Relaxed structures from a DFT study of Mg at the Σ9 (114)[1-10] symmetric tilt grain boundary in fcc Cu

They can include metastable forms and reference structures, such as a clean host or a free molecule. Learned potentials proposed many of the starting structures, and made any amorphous part.

A periodic cell (Cu215Mg), relaxed in r2SCAN with the first 32 atoms held:
216
Lattice="10.1135 0 0 5.0567 10.727 0 0 0 22.9923" pbc="T T T"
Cu 5.689 7.987 0.037
Cu 8.217 7.987 0.037
Cu 10.745 7.987 0.037
Cu 13.273 7.987 0.037
Cu 3.16 4.641 0.603
Cu 5.689 4.641 0.603
Cu 8.217 4.641 0.603
Cu 10.745 4.641 0.603
Cu 0.632 0.581 1.017
Cu 3.16 0.581 1.017
Cu 5.689 0.581 1.017
Cu 8.217 0.581 1.017
Cu 4.425 6.601 1.585
Cu 6.953 6.601 1.585
Cu 9.481 6.601 1.585
Cu 12.009 6.601 1.585
Cu 0.632 1.237 21.408
Cu 3.16 1.237 21.408
Cu 5.689 1.237 21.408
Cu 8.217 1.237 21.408
Cu 4.425 5.945 21.976
Cu 6.953 5.945 21.976
Cu 9.481 5.945 21.976
Cu 12.009 5.945 21.976
Cu 6.953 10.004 22.389
Cu 9.481 10.004 22.389
Cu 12.009 10.004 22.389
Cu 14.538 10.004 22.389
Cu 1.896 2.623 22.955
Cu 4.425 2.623 22.955
Cu 6.953 2.623 22.955
Cu 9.481 2.623 22.955
Cu 4.424 9.211 2.01
Cu 6.953 9.211 2.009
Cu 9.482 9.211 2.01
Cu 12.01 9.211 2.012
Cu 3.163 2.745 2.143
Cu 5.692 2.746 2.145
Cu 8.217 2.746 2.145
Cu 10.746 2.746 2.143
Cu 3.162 5.033 3.021
Cu 5.693 5.032 3.02
Cu 8.215 5.032 3.02
Cu 10.745 5.032 3.021
Cu 1.897 0.837 3.156
Cu 4.426 0.837 3.158
Cu 6.954 0.837 3.161
Cu 9.481 0.837 3.159
Cu 5.689 7.466 3.569
Cu 8.215 7.466 3.569
Cu 10.745 7.466 3.572
Cu 13.273 7.466 3.572
Cu 1.897 3.263 4.216
Cu 4.428 3.263 4.221
Cu 6.954 3.265 4.228
Cu 9.48 3.263 4.221
Cu 5.692 9.761 4.293
Cu 8.218 9.761 4.293
Cu 10.748 9.761 4.299
Cu 13.276 9.761 4.299
Cu 4.434 5.728 5.028
Cu 6.956 5.728 5.04
Cu 9.477 5.728 5.029
Cu 12.012 5.727 5.031
Cu 3.162 1.413 5.242
Cu 5.692 1.414 5.249
Cu 8.22 1.414 5.249
Cu 10.749 1.413 5.242
Cu 4.435 8.043 5.729
Cu 6.957 8.039 5.733
Cu 9.478 8.043 5.729
Cu 12.013 8.042 5.738
Cu 3.166 3.947 6.241
Cu 10.748 3.947 6.241
Cu 5.69 3.957 6.258
Cu 8.223 3.957 6.258
Cu 6.957 10.35 6.435
Cu 9.479 10.361 6.432
Cu 12.014 10.363 6.439
Cu 14.548 10.361 6.432
Cu 3.179 6.315 7.152
Cu 5.698 6.32 7.184
Cu 8.219 6.32 7.184
Cu 10.738 6.316 7.151
Cu 1.902 2.083 7.27
Cu 4.427 2.102 7.275
Cu 6.959 2.108 7.278
Cu 9.49 2.102 7.276
Cu 5.702 8.613 7.898
Cu 8.219 8.613 7.898
Cu 10.736 8.64 7.873
Cu 13.298 8.64 7.873
Cu 12.016 4.467 8.329
Cu 4.418 4.531 8.358
Cu 6.959 4.527 8.353
Cu 9.501 4.532 8.359
Cu 0.637 0.307 8.457
Cu 3.167 0.307 8.457
Cu 5.691 0.331 8.457
Cu 8.227 0.331 8.458
Cu 3.168 2.578 9.362
Cu 5.692 2.609 9.362
Cu 8.224 2.609 9.362
Cu 10.748 2.578 9.362
Cu 4.509 6.87 9.492
Cu 6.96 6.871 9.499
Cu 9.411 6.873 9.493
Mg 12.017 6.867 9.511
Cu 6.96 9.463 9.894
Cu 9.499 9.458 9.892
Cu 12.017 9.518 9.906
Cu 14.535 9.458 9.891
Cu 3.178 4.698 10.534
Cu 10.746 4.697 10.534
Cu 5.701 4.757 10.507
Cu 8.223 4.757 10.507
Cu 0.637 0.677 10.883
Cu 3.166 0.677 10.883
Cu 5.688 0.699 10.889
Cu 8.229 0.699 10.889
Cu 5.697 8.14 11.49
Cu 8.223 8.141 11.49
Cu 10.748 8.182 11.535
Cu 13.285 8.183 11.536
Cu 1.902 2.678 11.565
Cu 4.431 2.688 11.564
Cu 6.959 2.706 11.552
Cu 9.486 2.688 11.564
Cu 4.418 6.115 12.081
Cu 6.961 6.109 12.095
Cu 9.505 6.115 12.081
Cu 12.018 6.1 12.129
Cu 6.957 10.165 12.544
Cu 9.481 10.179 12.553
Cu 12.014 10.19 12.555
Cu 14.547 10.179 12.553
Cu 3.165 4.123 13.082
Cu 5.692 4.137 13.068
Cu 8.225 4.137 13.068
Cu 10.752 4.122 13.082
Cu 3.164 1.519 13.543
Cu 5.694 1.528 13.54
Cu 8.221 1.528 13.54
Cu 10.751 1.519 13.543
Cu 4.441 7.99 13.67
Cu 6.96 7.989 13.662
Cu 9.478 7.99 13.67
Cu 12.016 7.994 13.679
Cu 4.429 5.697 14.516
Cu 6.959 5.697 14.518
Cu 9.489 5.697 14.516
Cu 12.016 5.692 14.539
Cu 5.696 9.897 14.682
Cu 8.219 9.897 14.682
Cu 10.747 9.899 14.682
Cu 13.281 9.9 14.682
Cu 1.902 3.265 15.084
Cu 4.432 3.269 15.078
Cu 6.958 3.271 15.072
Cu 9.485 3.269 15.077
Cu 5.696 7.463 15.737
Cu 8.22 7.463 15.737
Cu 10.748 7.464 15.738
Cu 13.282 7.464 15.738
Cu 1.899 0.972 15.82
Cu 4.427 0.975 15.818
Cu 6.956 0.976 15.816
Cu 9.485 0.975 15.818
Cu 3.169 4.995 16.546
Cu 5.694 4.998 16.54
Cu 8.221 4.998 16.54
Cu 10.747 4.995 16.546
Cu 4.428 9.32 16.759
Cu 6.955 9.319 16.761
Cu 9.483 9.32 16.76
Cu 12.012 9.319 16.757
Cu 5.692 2.689 17.249
Cu 8.219 2.689 17.249
Cu 3.164 2.686 17.253
Cu 10.747 2.686 17.252
Cu 4.428 6.77 17.756
Cu 6.956 6.769 17.757
Cu 9.483 6.77 17.756
Cu 12.012 6.769 17.754
Cu 0.632 0.374 17.957
Cu 3.161 0.374 17.957
Cu 5.689 0.375 17.955
Cu 8.217 0.375 17.954
Cu 4.428 4.399 18.691
Cu 6.955 4.4 18.689
Cu 9.482 4.399 18.69
Cu 12.012 4.399 18.69
Cu 5.688 8.623 18.777
Cu 8.217 8.623 18.777
Cu 10.745 8.623 18.775
Cu 13.273 8.623 18.775
Cu 1.896 2.106 19.421
Cu 4.425 2.106 19.42
Cu 6.953 2.107 19.419
Cu 9.481 2.106 19.419
Cu 3.16 6.197 19.839
Cu 5.689 6.196 19.84
Cu 8.217 6.196 19.84
Cu 10.746 6.197 19.839
Cu 6.952 10.398 19.969
Cu 9.481 10.398 19.968
Cu 12.008 10.398 19.967
Cu 14.536 10.398 19.968
Cu 12.008 8.11 20.85
Cu 4.423 8.109 20.85
Cu 6.951 8.109 20.851
Cu 9.48 8.109 20.85
Cu 3.162 3.848 20.982
Cu 5.69 3.847 20.982
Cu 8.218 3.848 20.982
Cu 10.747 3.848 20.982

A periodic cell (Cu215Mg), relaxed in r2SCAN with the first 32 atoms held:
216
Lattice="10.1135 0 0 5.0567 10.727 0 0 0 22.9923" pbc="T T T"
Cu 5.689 7.987 0.037
Cu 8.217 7.987 0.037
Cu 10.745 7.987 0.037
Cu 13.273 7.987 0.037
Cu 3.16 4.641 0.603
Cu 5.689 4.641 0.603
Cu 8.217 4.641 0.603
Cu 10.745 4.641 0.603
Cu 0.632 0.581 1.017
Cu 3.16 0.581 1.017
Cu 5.689 0.581 1.017
Cu 8.217 0.581 1.017
Cu 4.425 6.601 1.585
Cu 6.953 6.601 1.585
Cu 9.481 6.601 1.585
Cu 12.009 6.601 1.585
Cu 0.632 1.237 21.408
Cu 3.16 1.237 21.408
Cu 5.689 1.237 21.408
Cu 8.217 1.237 21.408
Cu 4.425 5.945 21.976
Cu 6.953 5.945 21.976
Cu 9.481 5.945 21.976
Cu 12.009 5.945 21.976
Cu 6.953 10.004 22.389
Cu 9.481 10.004 22.389
Cu 12.009 10.004 22.389
Cu 14.538 10.004 22.389
Cu 1.896 2.623 22.955
Cu 4.425 2.623 22.955
Cu 6.953 2.623 22.955
Cu 9.481 2.623 22.955
Cu 4.425 9.213 2.01
Cu 6.952 9.213 2.01
Cu 9.482 9.213 2.014
Cu 12.009 9.213 2.014
Cu 3.165 2.747 2.143
Cu 5.691 2.748 2.147
Cu 8.216 2.747 2.144
Cu 10.747 2.746 2.14
Cu 3.167 5.035 3.023
Cu 5.69 5.038 3.03
Cu 8.214 5.035 3.023
Cu 10.747 5.034 3.017
Cu 1.897 0.838 3.156
Cu 4.426 0.837 3.161
Cu 6.953 0.837 3.162
Cu 9.483 0.838 3.157
Cu 5.689 7.469 3.577
Cu 8.209 7.469 3.564
Cu 10.745 7.467 3.568
Cu 13.282 7.469 3.563
Cu 1.898 3.264 4.212
Cu 4.427 3.269 4.226
Cu 6.954 3.269 4.227
Cu 9.483 3.264 4.213
Cu 5.691 9.764 4.301
Cu 8.213 9.765 4.299
Cu 10.748 9.762 4.312
Cu 13.282 9.765 4.299
Cu 4.426 5.739 5.05
Cu 9.483 5.722 5.029
Cu 12.016 5.722 5.028
Cu 6.959 5.74 5.05
Cu 3.157 1.422 5.243
Cu 5.692 1.418 5.249
Cu 8.227 1.422 5.243
Cu 10.749 1.411 5.245
Cu 9.463 8.039 5.71
Cu 12.035 8.039 5.71
Cu 4.435 8.051 5.747
Cu 6.95 8.051 5.747
Cu 10.75 3.914 6.235
Cu 3.161 3.956 6.25
Cu 5.694 3.963 6.253
Cu 8.226 3.956 6.251
Cu 9.471 10.376 6.438
Cu 12.029 10.375 6.437
Cu 6.953 10.362 6.452
Cu 14.547 10.362 6.452
Cu 10.752 6.237 7.14
Cu 3.148 6.339 7.199
Cu 5.695 6.336 7.195
Cu 8.242 6.34 7.199
Cu 1.905 2.088 7.282
Cu 4.43 2.109 7.275
Cu 6.96 2.108 7.275
Cu 9.485 2.088 7.282
Cu 5.697 8.624 7.932
Cu 8.164 8.628 7.936
Cu 13.343 8.626 7.936
Mg 10.753 8.571 7.96
Cu 4.428 4.536 8.34
Cu 6.964 4.536 8.339
Cu 9.487 4.504 8.345
Cu 12.019 4.504 8.346
Cu 0.639 0.318 8.483
Cu 3.176 0.318 8.481
Cu 8.215 0.317 8.481
Cu 5.695 0.364 8.495
Cu 3.172 2.607 9.358
Cu 5.695 2.639 9.363
Cu 8.217 2.607 9.358
Cu 10.751 2.599 9.36
Cu 9.461 6.816 9.539
Cu 12.046 6.816 9.538
Cu 4.44 6.875 9.496
Cu 6.954 6.875 9.496
Cu 6.954 9.49 9.942
Cu 14.553 9.489 9.942
Cu 9.463 9.52 9.979
Cu 12.045 9.519 9.979
Cu 3.178 4.759 10.497
Cu 5.697 4.792 10.486
Cu 8.217 4.76 10.497
Cu 10.754 4.761 10.493
Cu 0.637 0.723 10.915
Cu 3.156 0.735 10.918
Cu 5.695 0.738 10.917
Cu 8.233 0.735 10.918
Cu 1.901 2.744 11.545
Cu 4.431 2.743 11.548
Cu 6.958 2.744 11.547
Cu 9.489 2.744 11.544
Cu 5.696 8.088 11.48
Cu 8.22 8.085 11.478
Cu 10.753 8.082 11.451
Cu 13.286 8.084 11.478
Cu 4.432 6.072 12.116
Cu 6.963 6.072 12.116
Cu 9.49 6.068 12.115
Cu 12.018 6.068 12.115
Cu 6.958 10.134 12.525
Cu 9.487 10.143 12.53
Cu 12.012 10.143 12.53
Cu 14.54 10.134 12.525
Cu 3.166 4.117 13.101
Cu 5.695 4.119 13.099
Cu 8.224 4.117 13.1
Cu 10.752 4.117 13.101
Cu 3.164 1.511 13.521
Cu 5.693 1.512 13.524
Cu 8.222 1.511 13.521
Cu 10.75 1.509 13.52
Cu 9.491 7.973 13.648
Cu 12.014 7.973 13.648
Cu 4.432 7.972 13.656
Cu 6.96 7.972 13.656
Cu 4.431 5.686 14.538
Cu 6.959 5.686 14.538
Cu 9.488 5.688 14.537
Cu 12.016 5.688 14.537
Cu 5.694 9.887 14.665
Cu 8.222 9.886 14.666
Cu 10.75 9.886 14.668
Cu 13.278 9.885 14.666
Cu 1.903 3.254 15.088
Cu 4.431 3.254 15.088
Cu 6.959 3.254 15.088
Cu 9.487 3.254 15.088
Cu 5.694 7.461 15.732
Cu 8.224 7.463 15.73
Cu 10.751 7.463 15.729
Cu 13.279 7.463 15.73
Cu 1.9 0.961 15.81
Cu 4.428 0.96 15.811
Cu 6.957 0.961 15.811
Cu 9.484 0.961 15.81
Cu 3.165 4.988 16.552
Cu 5.694 4.988 16.552
Cu 8.223 4.988 16.551
Cu 10.751 4.989 16.551
Cu 4.427 9.316 16.752
Cu 6.956 9.316 16.752
Cu 9.484 9.316 16.753
Cu 12.012 9.316 16.753
Cu 3.164 2.678 17.254
Cu 5.692 2.677 17.253
Cu 8.22 2.678 17.253
Cu 10.749 2.678 17.252
Cu 4.427 6.768 17.751
Cu 6.957 6.768 17.751
Cu 9.485 6.768 17.751
Cu 12.012 6.768 17.751
Cu 0.632 0.368 17.953
Cu 3.161 0.368 17.954
Cu 5.689 0.368 17.954
Cu 8.218 0.368 17.954
Cu 4.427 4.395 18.694
Cu 6.955 4.394 18.694
Cu 9.484 4.395 18.693
Cu 12.012 4.395 18.693
Cu 5.689 8.621 18.773
Cu 8.217 8.621 18.773
Cu 10.745 8.621 18.773
Cu 13.274 8.621 18.773
Cu 1.896 2.102 19.42
Cu 4.425 2.102 19.42
Cu 6.953 2.102 19.42
Cu 9.482 2.101 19.419
Cu 3.161 6.196 19.837
Cu 5.689 6.196 19.837
Cu 8.218 6.196 19.837
Cu 10.746 6.196 19.837
Cu 6.952 10.396 19.968
Cu 9.48 10.396 19.968
Cu 12.009 10.396 19.968
Cu 14.537 10.396 19.968
Cu 4.423 8.108 20.849
Cu 6.952 8.108 20.849
Cu 9.48 8.108 20.849
Cu 12.008 8.108 20.849
Cu 3.162 3.847 20.982
Cu 5.69 3.847 20.983
Cu 8.218 3.847 20.982
Cu 10.747 3.847 20.982

A periodic cell (Cu215Mg), relaxed in r2SCAN with the first 32 atoms held:
216
Lattice="10.1135 0 0 5.0567 10.727 0 0 0 22.9923" pbc="T T T"
Cu 5.689 7.987 0.037
Cu 8.217 7.987 0.037
Cu 10.745 7.987 0.037
Cu 13.273 7.987 0.037
Cu 3.16 4.641 0.603
Cu 5.689 4.641 0.603
Cu 8.217 4.641 0.603
Cu 10.745 4.641 0.603
Cu 0.632 0.581 1.017
Cu 3.16 0.581 1.017
Cu 5.689 0.581 1.017
Cu 8.217 0.581 1.017
Cu 4.425 6.601 1.585
Cu 6.953 6.601 1.585
Cu 9.481 6.601 1.585
Cu 12.009 6.601 1.585
Cu 0.632 1.237 21.408
Cu 3.16 1.237 21.408
Cu 5.689 1.237 21.408
Cu 8.217 1.237 21.408
Cu 4.425 5.945 21.976
Cu 6.953 5.945 21.976
Cu 9.481 5.945 21.976
Cu 12.009 5.945 21.976
Cu 6.953 10.004 22.389
Cu 9.481 10.004 22.389
Cu 12.009 10.004 22.389
Cu 14.538 10.004 22.389
Cu 1.896 2.623 22.955
Cu 4.425 2.623 22.955
Cu 6.953 2.623 22.955
Cu 9.481 2.623 22.955
Cu 4.425 9.21 2.011
Cu 6.954 9.21 2.011
Cu 9.482 9.21 2.012
Cu 12.01 9.21 2.012
Cu 3.162 2.746 2.141
Cu 5.691 2.745 2.138
Cu 8.219 2.746 2.141
Cu 10.747 2.746 2.142
Cu 3.16 5.035 3.025
Cu 5.69 5.034 3.022
Cu 8.22 5.034 3.025
Cu 10.747 5.035 3.026
Cu 1.898 0.835 3.157
Cu 4.427 0.836 3.158
Cu 6.953 0.835 3.158
Cu 9.482 0.835 3.156
Cu 5.689 7.467 3.571
Cu 8.218 7.467 3.574
Cu 10.746 7.467 3.576
Cu 13.273 7.467 3.574
Cu 1.898 3.259 4.214
Cu 4.429 3.259 4.21
Cu 6.952 3.259 4.21
Cu 9.483 3.259 4.214
Cu 5.691 9.76 4.296
Cu 8.221 9.761 4.3
Cu 10.748 9.762 4.303
Cu 13.275 9.761 4.3
Cu 4.429 5.735 5.036
Cu 6.956 5.735 5.036
Cu 9.486 5.734 5.045
Cu 12.012 5.734 5.045
Cu 3.167 1.411 5.244
Cu 5.692 1.413 5.25
Cu 8.217 1.411 5.244
Cu 10.749 1.409 5.24
Cu 4.429 8.046 5.736
Cu 6.956 8.046 5.736
Cu 9.486 8.046 5.743
Cu 12.013 8.046 5.743
Cu 3.175 3.948 6.223
Cu 8.212 3.948 6.223
Cu 10.75 3.947 6.232
Cu 5.693 3.95 6.235
Cu 6.959 10.357 6.437
Cu 9.487 10.361 6.446
Cu 12.013 10.361 6.446
Cu 14.541 10.357 6.437
Cu 3.174 6.332 7.179
Cu 5.695 6.323 7.177
Cu 8.215 6.333 7.179
Cu 10.751 6.326 7.202
Cu 1.905 2.097 7.264
Cu 4.429 2.106 7.279
Cu 6.961 2.106 7.279
Cu 9.485 2.097 7.264
Cu 5.697 8.611 7.904
Cu 8.22 8.634 7.898
Cu 10.754 8.631 7.905
Cu 13.287 8.634 7.898
Cu 4.437 4.522 8.326
Cu 6.954 4.522 8.326
Cu 9.466 4.511 8.293
Cu 12.04 4.511 8.294
Cu 0.639 0.302 8.447
Cu 3.167 0.331 8.465
Cu 5.696 0.33 8.467
Cu 8.224 0.332 8.465
Cu 10.752 2.565 9.339
Cu 3.151 2.622 9.369
Cu 5.695 2.612 9.358
Cu 8.239 2.622 9.369
Cu 9.455 6.926 9.449
Cu 12.052 6.925 9.448
Cu 4.444 6.881 9.479
Cu 6.949 6.882 9.479
Cu 6.965 9.476 9.896
Cu 9.495 9.483 9.907
Cu 12.013 9.483 9.907
Cu 14.542 9.476 9.896
Cu 3.219 4.794 10.48
Cu 5.697 4.772 10.482
Cu 8.175 4.796 10.48
Mg 10.754 4.797 10.5
Cu 0.638 0.684 10.878
Cu 3.176 0.698 10.884
Cu 5.695 0.712 10.891
Cu 8.213 0.698 10.885
Cu 4.431 2.721 11.544
Cu 6.959 2.721 11.544
Cu 5.696 8.131 11.473
Cu 8.221 8.121 11.47
Cu 10.753 8.066 11.452
Cu 13.285 8.12 11.47
Cu 1.906 2.666 11.582
Cu 9.484 2.667 11.582
Cu 4.454 6.1 12.103
Cu 6.941 6.101 12.103
Cu 9.433 6.111 12.163
Cu 12.075 6.11 12.163
Cu 9.49 10.145 12.52
Cu 12.009 10.145 12.519
Cu 6.961 10.158 12.528
Cu 14.539 10.157 12.528
Cu 3.162 4.122 13.077
Cu 5.695 4.125 13.079
Cu 8.229 4.123 13.077
Cu 10.752 4.116 13.117
Cu 3.174 1.51 13.537
Cu 5.694 1.519 13.52
Cu 8.213 1.509 13.536
Cu 10.75 1.506 13.547
Cu 4.428 7.986 13.652
Cu 6.965 7.987 13.652
Cu 9.496 8 13.667
Cu 12.009 7.999 13.667
Cu 4.428 5.693 14.523
Cu 6.963 5.693 14.523
Cu 9.49 5.692 14.552
Cu 12.014 5.692 14.552
Cu 5.694 9.891 14.667
Cu 8.222 9.899 14.668
Cu 10.751 9.911 14.669
Cu 13.279 9.899 14.668
Cu 1.909 3.257 15.091
Cu 4.433 3.264 15.077
Cu 6.958 3.264 15.076
Cu 9.481 3.257 15.091
Cu 5.695 7.465 15.726
Cu 8.221 7.468 15.731
Cu 10.751 7.47 15.74
Cu 13.281 7.467 15.731
Cu 1.899 0.964 15.819
Cu 4.427 0.974 15.817
Cu 6.957 0.974 15.817
Cu 9.485 0.964 15.819
Cu 5.694 4.996 16.541
Cu 3.171 4.992 16.551
Cu 8.217 4.992 16.551
Cu 10.751 4.987 16.558
Cu 4.428 9.318 16.753
Cu 6.955 9.318 16.753
Cu 9.483 9.324 16.752
Cu 12.013 9.324 16.752
Cu 3.165 2.683 17.255
Cu 5.692 2.688 17.251
Cu 8.218 2.683 17.255
Cu 10.748 2.679 17.256
Cu 4.429 6.772 17.751
Cu 6.955 6.772 17.751
Cu 9.483 6.769 17.752
Cu 12.014 6.769 17.752
Cu 0.633 0.369 17.958
Cu 3.16 0.372 17.957
Cu 5.689 0.375 17.956
Cu 8.219 0.372 17.957
Cu 4.428 4.399 18.692
Cu 6.954 4.399 18.692
Cu 9.482 4.396 18.696
Cu 12.013 4.396 18.696
Cu 5.689 8.624 18.775
Cu 8.218 8.624 18.772
Cu 10.745 8.624 18.77
Cu 13.274 8.624 18.772
Cu 1.896 2.103 19.421
Cu 4.425 2.106 19.421
Cu 6.953 2.106 19.421
Cu 9.481 2.103 19.421
Cu 3.161 6.198 19.837
Cu 5.689 6.199 19.838
Cu 8.217 6.198 19.837
Cu 10.746 6.197 19.837
Cu 6.952 10.396 19.97
Cu 9.481 10.398 19.968
Cu 12.008 10.397 19.968
Cu 14.536 10.396 19.97
Cu 4.423 8.109 20.849
Cu 6.952 8.109 20.849
Cu 9.481 8.109 20.848
Cu 12.008 8.109 20.848
Cu 3.162 3.848 20.983
Cu 5.69 3.849 20.983
Cu 8.218 3.848 20.983
Cu 10.746 3.848 20.983

A periodic cell (Cu215Mg), relaxed in r2SCAN with the first 32 atoms held:
216
Lattice="10.1135 0 0 5.0567 10.727 0 0 0 22.9923" pbc="T T T"
Cu 5.689 7.987 0.037
Cu 8.217 7.987 0.037
Cu 10.745 7.987 0.037
Cu 13.273 7.987 0.037
Cu 3.16 4.641 0.603
Cu 5.689 4.641 0.603
Cu 8.217 4.641 0.603
Cu 10.745 4.641 0.603
Cu 0.632 0.581 1.017
Cu 3.16 0.581 1.017
Cu 5.689 0.581 1.017
Cu 8.217 0.581 1.017
Cu 4.425 6.601 1.585
Cu 6.953 6.601 1.585
Cu 9.481 6.601 1.585
Cu 12.009 6.601 1.585
Cu 0.632 1.237 21.408
Cu 3.16 1.237 21.408
Cu 5.689 1.237 21.408
Cu 8.217 1.237 21.408
Cu 4.425 5.945 21.976
Cu 6.953 5.945 21.976
Cu 9.481 5.945 21.976
Cu 12.009 5.945 21.976
Cu 6.953 10.004 22.389
Cu 9.481 10.004 22.389
Cu 12.009 10.004 22.389
Cu 14.538 10.004 22.389
Cu 1.896 2.623 22.955
Cu 4.425 2.623 22.955
Cu 6.953 2.623 22.955
Cu 9.481 2.623 22.955
Cu 4.425 9.211 2.01
Cu 6.953 9.211 2.01
Cu 9.482 9.211 2.01
Cu 12.009 9.212 2.01
Cu 3.16 2.747 2.143
Cu 5.691 2.747 2.141
Cu 8.22 2.747 2.144
Cu 10.747 2.747 2.145
Cu 3.159 5.035 3.024
Cu 5.69 5.034 3.021
Cu 8.22 5.035 3.024
Cu 10.747 5.037 3.027
Cu 1.898 0.836 3.157
Cu 4.427 0.838 3.155
Cu 6.953 0.838 3.155
Cu 9.482 0.836 3.156
Cu 5.689 7.467 3.57
Cu 8.217 7.469 3.572
Cu 10.745 7.473 3.573
Cu 13.273 7.469 3.571
Cu 1.896 3.264 4.223
Cu 4.426 3.264 4.215
Cu 6.954 3.264 4.216
Cu 9.484 3.264 4.223
Cu 5.691 9.76 4.295
Cu 8.225 9.762 4.295
Cu 10.747 9.768 4.305
Cu 13.271 9.763 4.296
Cu 4.429 5.734 5.035
Cu 6.955 5.734 5.034
Cu 9.484 5.742 5.041
Cu 12.014 5.741 5.041
Cu 3.169 1.413 5.239
Cu 5.692 1.415 5.245
Cu 8.215 1.413 5.24
Cu 10.749 1.405 5.242
Cu 4.429 8.046 5.733
Cu 6.956 8.046 5.733
Cu 9.486 8.057 5.739
Cu 12.012 8.057 5.739
Cu 3.168 3.959 6.238
Cu 5.693 3.951 6.237
Cu 8.218 3.96 6.238
Cu 10.75 3.963 6.246
Cu 6.972 10.353 6.427
Cu 14.528 10.354 6.427
Cu 9.489 10.369 6.456
Cu 12.011 10.369 6.456
Cu 3.175 6.343 7.175
Cu 5.694 6.328 7.174
Cu 8.214 6.344 7.175
Cu 10.751 6.35 7.178
Cu 1.908 2.106 7.255
Cu 4.43 2.101 7.274
Cu 6.96 2.102 7.274
Cu 9.481 2.106 7.255
Cu 5.697 8.619 7.897
Cu 8.235 8.635 7.9
Cu 10.753 8.64 7.916
Cu 13.272 8.635 7.899
Cu 4.434 4.527 8.321
Cu 6.956 4.527 8.321
Cu 9.476 4.561 8.314
Cu 12.028 4.561 8.315
Cu 0.638 0.315 8.398
Cu 3.153 0.335 8.485
Cu 5.695 0.336 8.484
Cu 8.237 0.335 8.485
Cu 3.154 2.626 9.349
Cu 5.695 2.623 9.35
Cu 8.235 2.626 9.349
Cu 10.751 2.685 9.29
Cu 4.436 6.881 9.464
Cu 6.957 6.881 9.464
Cu 9.485 6.904 9.465
Cu 12.021 6.904 9.464
Cu 6.981 9.45 9.888
Cu 14.526 9.449 9.887
Cu 9.494 9.491 9.924
Cu 12.013 9.492 9.924
Cu 10.753 4.837 10.447
Cu 3.176 4.822 10.452
Cu 5.697 4.803 10.462
Cu 8.217 4.823 10.452
Mg 0.637 0.747 10.886
Cu 3.221 0.741 10.92
Cu 5.694 0.742 10.912
Cu 8.167 0.741 10.921
Cu 1.921 2.845 11.507
Cu 4.436 2.783 11.525
Cu 6.954 2.784 11.525
Cu 9.469 2.845 11.508
Cu 5.696 8.108 11.465
Cu 8.228 8.078 11.46
Cu 10.753 8.072 11.457
Cu 13.278 8.078 11.46
Cu 4.438 6.073 12.109
Cu 6.956 6.073 12.109
Cu 9.486 6.063 12.116
Cu 12.021 6.063 12.116
Cu 6.998 10.105 12.535
Cu 9.5 10.123 12.519
Cu 11.998 10.123 12.52
Cu 14.501 10.105 12.535
Cu 3.176 4.127 13.114
Cu 5.695 4.124 13.103
Cu 8.214 4.128 13.114
Cu 10.752 4.12 13.113
Cu 3.155 1.513 13.49
Cu 5.694 1.514 13.507
Cu 8.232 1.513 13.49
Cu 10.75 1.527 13.548
Cu 9.489 7.968 13.648
Cu 12.017 7.968 13.648
Cu 4.433 7.96 13.655
Cu 6.96 7.959 13.654
Cu 4.434 5.688 14.545
Cu 6.956 5.688 14.545
Cu 9.488 5.69 14.543
Cu 12.017 5.69 14.543
Cu 5.694 9.888 14.654
Cu 8.23 9.885 14.671
Cu 10.75 9.886 14.666
Cu 13.271 9.885 14.671
Cu 1.906 3.256 15.093
Cu 4.433 3.251 15.088
Cu 6.957 3.251 15.088
Cu 9.484 3.256 15.093
Cu 5.695 7.467 15.735
Cu 8.223 7.466 15.732
Cu 10.751 7.466 15.731
Cu 13.279 7.466 15.732
Cu 1.902 0.96 15.809
Cu 4.429 0.962 15.806
Cu 6.956 0.962 15.806
Cu 9.482 0.96 15.809
Cu 3.167 4.989 16.554
Cu 5.694 4.988 16.556
Cu 8.221 4.989 16.554
Cu 10.751 4.989 16.554
Cu 6.955 9.32 16.75
Cu 4.428 9.319 16.75
Cu 9.486 9.318 16.756
Cu 12.011 9.318 16.756
Cu 3.164 2.678 17.254
Cu 5.692 2.678 17.254
Cu 8.219 2.678 17.254
Cu 10.748 2.678 17.253
Cu 4.427 6.769 17.753
Cu 6.956 6.769 17.753
Cu 9.484 6.769 17.751
Cu 12.013 6.769 17.752
Cu 0.633 0.369 17.953
Cu 3.162 0.369 17.954
Cu 5.689 0.37 17.954
Cu 8.217 0.369 17.954
Cu 4.427 4.395 18.696
Cu 6.956 4.395 18.696
Cu 9.484 4.395 18.695
Cu 12.012 4.395 18.695
Cu 5.689 8.623 18.771
Cu 8.216 8.623 18.773
Cu 10.746 8.621 18.775
Cu 13.275 8.622 18.773
Cu 1.896 2.102 19.42
Cu 4.424 2.102 19.421
Cu 6.953 2.102 19.421
Cu 9.481 2.102 19.419
Cu 3.161 6.196 19.838
Cu 5.689 6.196 19.837
Cu 8.218 6.196 19.838
Cu 10.746 6.197 19.837
Cu 6.952 10.396 19.968
Cu 9.48 10.396 19.968
Cu 12.009 10.396 19.968
Cu 14.537 10.396 19.968
Cu 4.424 8.109 20.849
Cu 6.951 8.109 20.848
Cu 9.479 8.109 20.849
Cu 12.009 8.109 20.849
Cu 3.161 3.847 20.983
Cu 5.69 3.847 20.983
Cu 8.219 3.847 20.983
Cu 10.747 3.847 20.983
